First-principles data

- Mg8As4BrCl3 (space group R-3m, No. 166): DFT (r2SCAN) (remark: doubtful: it includes the strain energy of another functional's geometry) formation energy referenced to the R-3m phases of Mg2AsBr and Mg2AsCl 2.181 meV atom⁻¹